Tl<sub>2</sub>H<sub>2</sub>TeSe (P-1) | HISS | computed band gap: 1.2 eV